First-principles data

Cd2SSe (space group R-3m), neutral S vacancy, 28-atom cell, from the pure elements by r2SCAN → E_f 2.6 eV
HfSnSSe3 (space group P3m1), neutral missing selenium atom (site 2 of 3), 24 atoms per supercell, pure elements as reference by PBE+D3(BJ) → E_f 1.5 eV
HfZrCN (space group P4/mmm), neutral missing nitrogen atom, 32 atoms per supercell, pure elements as reference by r2SCAN+SOC (remark: doubtful: it includes the strain energy of another functional's geometry) → E_f 4.0 eV
IrMoO5 (space group Amm2), neutral missing iridium atom, +1.2% biaxial epitaxial strain on (001) (ordered-phase indexing), 28-atom simulation cell, elemental phases as reference by PBEsol → E_f 2.1 eV
Zn2SeS (space group P-4m2), neutral Li interstitial, under +2% of biaxial strain in the (001) plane, 32-atom cell, from the pure elements by PBE+D3(BJ) (remark: doubtful: it includes the strain energy of another functional's geometry) → E_f 0.6 eV
Sc2GaAlN4 (space group P3m1), neutral N vacancy (next to 1 Al and 3 Sc), 32-atom cell, from the pure elements by PBEsol → E_f 4.2 eV
orthorhombic SiS2, neutral missing sulfur atom, supercell size: 36 atoms, chemical potential limit: S-rich by r2SCAN+D3(BJ) → E_f 2.8 eV
RuC2 (space group Pmmn), neutral interstitial oxygen, supercell size: 24 atoms, chemical potential limit: Ru-rich by PBEsol → E_f -0.6 eV
Sn5Si7 (space group P1), neutral Cu interstitial, 24-atom cell, Sn-rich by PET-MAD-S 1.6 (machine-learned potential) → E_f 1.2 eV
Mo2SSeTe2 (space group Cm), neutral missing tellurium atom (site 4 of 4), 24 atoms per supercell, pure elements as reference by PBE (remark: doubtful: it includes the strain energy of another functional's geometry) → E_f 2.5 eV
Sb6STe8 (space group P-1), neutral missing antimony atom (next to 6 Te), 30 atoms per supercell, pure elements as reference by PBE+D3(BJ) (remark: doubtful) → E_f 1.4 eV
Hf4C3N (space group Pm-3m), neutral missing carbon atom, 32 atoms per supercell, pure elements as reference by PBE → E_f 1.5 eV